V<sub>4</sub>AsPN<sub>2</sub> (#187) was studied in r2SCAN, where its magnetic moment per atom equals 0.00 Bohr magnetons per atom.
Within r2SCAN+rVV10, KLiInBr<sub>3</sub> (#11) is found to have an average partial charge on potassium by Bader partitioning of 0.84 e, an average partial charge on lithium by Bader partitioning of 0.89 e, an average partial charge on indium by Bader partitioning of 0.70 e and an average partial charge on bromine by Bader partitioning of -0.81 e.